DFT results

RPBE at r2SCAN's lattice run on monoclinic HfO2 [P21/c], Ti on Hf's site next to interstitial N, charge +3, C1 symmetry, local vibrational mode: the highest of 2 (remark: its lab check passed, but had no case like this; the structure may be metastable in r2SCAN) finished: ω_harm (96-site cell) = 967 1/cm
rev-vdW-DF2 run on (NH2 + H)/Si(100)-(2×1) with one pair on every dimer and all pairs oriented alike along the row, band of the antisymmetric deformation of CH3 bonded to Si (6 modes per cell) at the reacting site after the step N-H* + SiMe3(NMe2) → N-SiMe3* + HNMe2, 1.2 nm² cell (remark: the product may have lower forms) finished: mean harmonic wavenumber weighted by IR intensity = 1403 1/cm
r2SCAN run on m-zirconium dioxide, F_i–H_i, charge +1, C1 symmetry, local vibrational mode: the highest of 2, mainly a stretch of O-H finished: harmonic vibrational wavenumber = 3581 1/cm, harmonic LVM frequency ω after D-for-H substitution at the defect = 2604 1/cm, harmonic vibrational frequency with ¹⁸O substituted for ¹⁶O at an O site 0.97 Å from the defect H atom = 3569 1/cm
r2SCAN run on α-Al2O3 [R-3c], C on Al's site next to interstitial O, charge +1, C1 symmetry, local vibrational mode: the 4th highest of 4 (remark: its lab check passed, but had no case like this) finished: harmonic vibrational wavenumber = 937 1/cm, harmonic wavenumber ν̃ with the defect's carbon-12 atom replaced by carbon-13 = 934 1/cm, harmonic LVM frequency with the defect's ¹⁶O replaced by ¹⁸O = 925 1/cm
HSE06 at r2SCAN's lattice run on beta-silicon nitride, N_Si center, charge -3, C1 symmetry, local vibrational mode: the only one found about its light atoms, in a phonon gap (remark: its lab check passed, but had no case like this; further local modes may be missing; may lie within the host's longitudinal optical band) finished: harmonic vibrational wavenumber = 788 1/cm
HSE06 at r2SCAN's lattice run on wurtzite GaN [P63mc], Li on Ga's site next to interstitial Li, charge -1, Cs symmetry, local vibrational mode: the 3rd highest of 9 found about its light atoms, mostly of atoms other than the defect's Li and Li, in a phonon gap (remark: its lab check passed, but had no case like this; further local modes may be missing) finished: harmonic vibrational wavenumber = 515 1/cm
rev-vdW-DF2 run on hydroxylated w-ZnO(0001) with a bridging OH density of 5.6 nm⁻², band of the O-H stretch of OH bonded to three Zn (2 modes per cell) at the reacting site before the step O-H* + SiMe3(NMe2) → O-SiMe3* + HNMe2, 1.1 nm² cell (remark: such values missed their lab check in r2SCAN+rVV10; the slab has an unscreened polarization field) finished: mean harmonic wavenumber weighted by IR intensity = 3667 1/cm
rev-vdW-DF2 run on 4H-SiC(0001), with one H on each top Si atom, band of the bend of SiH bonded to three C (8 modes per cell) at the reacting site after the step Si-H* + HfCl4 → Si-HfCl3* + HCl, 1.0 nm² cell (remark: the product may have lower forms; less sure, as it couples to atoms that were held) finished: mean harmonic wavenumber weighted by IR intensity = 756 1/cm
PBEsol run on SiO2(101) (α-cristobalite, 4.9 single silanols/nm²), band of the rock of CH3 bonded to C (mixed with the bend of CH bonded to two C and Hf; the higher in wavenumber of 2 such; 3 modes per cell) at the reacting site after the step O-H* + Hf(MeCp)2Me(OMe) → O-Hf(MeCp)2(OMe)* + CH4, 1.6 nm² cell (remark: such values missed their lab check in r2SCAN+rVV10; the product may have lower forms) finished: mean harmonic wavenumber weighted by IR intensity = 1007 1/cm
r2SCAN run on ZB gallium arsenide, Si_As–H_i, charge 0, nearly C3v symmetry, local vibrational mode: the 4th highest of 6 finished: harmonic vibrational wavenumber = 337 1/cm, harmonic LVM frequency ω after D-for-H substitution at the defect = 330 1/cm, harmonic LVM frequency ω with ³⁰Si instead of ²⁸Si as the defect Si atom = 330 1/cm
rev-vdW-DF2 run on otherwise H-saturated Ge(110) surface, band of the bend of GeH bonded to three Ge (4 modes per cell) at the reacting site before the step GeH3* → GeH* + H2(g) (at two bonded surface atoms (Ge-GeH3 and Ge-H)), 1.4 nm² cell finished: mean harmonic wavenumber weighted by IR intensity = 537 1/cm
HSE06 at r2SCAN's lattice run on cubic yttria, Si_Y–V_Y, charge -2, C1 symmetry, local vibrational mode: the 3rd highest of 4, mainly a stretch of O-Si (remark: its lab check passed, but had no case like this) finished: harmonic vibrational wavenumber = 765 1/cm
r2SCAN+rVV10 run on diamond (111) slab with every top-layer C capped by a single H, band of the symmetric Hf-Cl stretch of Cl bonded to Hf (one mode per cell) at the reacting site after the step C-H* + HfCl4 → C-HfCl3* + HCl, 0.9 nm² cell (remark: the product may have lower forms; less sure, as it couples to atoms that were held) finished: ω_harm = 377 1/cm
r2SCAN+rVV10 run on bare AlN(10-10), band of the Al-O stretch of O bonded to Al and Mo (mixed with the Mo-O stretch of O bonded to Al and Mo; motion of the slab's own bonds; one mode per cell) at the reacting site after the step MoO2Cl2 → MoO2Cl* + Cl*, 0.9 nm² cell (remark: the product may have lower forms) finished: ω_harm = 668 1/cm
ωB97X-D3(BJ) run on gaseous ZrH2F, name: fluorodihydridozirconium finished: ω_1 (harmonic, 6 modes in ascending order) = 197 1/cm, ω_2 (harmonic, 6 modes in ascending order) = 398 1/cm, ω_3 (harmonic, 6 modes in ascending order) = 591 1/cm, ω_4 (harmonic, 6 modes in ascending order) = 706 1/cm, ω_5 (harmonic, 6 modes in ascending order) = 1640 1/cm, ω_6 (harmonic, 6 modes in ascending order) = 1661 1/cm
RPBE at r2SCAN's lattice run on IGZO [No. 10], H_i center, Ga and Zn ordered in rows, charge +1, C1 but nearly Cs symmetry, local vibrational mode: the 2nd highest of 3, a bend or wag of H across its bond to O finished: harmonic vibrational wavenumber = 855 1/cm
ωB97X-D3(BJ) run on gaseous N(OH), name: hydroxonitrogen finished: ω_1 (harmonic, 3 modes in ascending order) = 1157 1/cm, ω_2 (harmonic, 3 modes in ascending order) = 1270 1/cm, ω_3 (harmonic, 3 modes in ascending order) = 3705 1/cm
r2SCAN+rVV10 run on Si0.5Ge0.5(100)-(2×1) at 1 ML H coverage (one H on each dimer atom), band of the antisymmetric deformation of CH3 bonded to N (11 modes per cell) at the reacting site after the step Si-H* + Hf(NMe2)4 → Si-Hf(NMe2)3* + HNMe2, 1.2 nm² cell (remark: one random arrangement of the alloy; the product may have lower forms) finished: mean harmonic wavenumber weighted by IR intensity = 1478 1/cm, ν̃_harm with H replaced by ²H = 1063 1/cm